Task: estimate the PBEsol result for a neutral Ge antisite on the Si site (Ge(Si)) (site 2 of 5) in ordered Ge0.5Si2.5N4 (space group Pm) (28-atom supercell, referenced to the pure elements) (remark: doubtful: it includes the strain energy of another functional's geometry).
Answer: defect formation enthalpy ΔH_f 2.60 eV

Task: estimate the PBE result for Sb substituting for Ti (site 1 of 2) in LaTi2TaO8 (space group I-4m2) (1 in 6).
Answer: lattice parameter a 7.121 Å, c-axis lattice parameter 6.469 Å, avg. dopant–NN distance (4 neighbors) 1.985 Å and atomic volume change ΔΩ/Ω_0 1.998 %

Q: What does PBEsol give for Se (space group Pbam)?
A: The electronic DOS in a window of about ±0.4 eV centered on the Fermi energy is 0.497 states/eV per atom.

Q: What does rigid-ion Morse (force field) give for normal spinel Mg2SnO4?
A: The shear modulus (VRH average) is 49.04 GPa, the modulus of elasticity (Hill average) is 132.5 GPa, the elastic stiffness constant C11 is 173.5 GPa, the elastic stiffness constant C12 is 135.9 GPa and the elastic stiffness constant C44 is 91.14 GPa.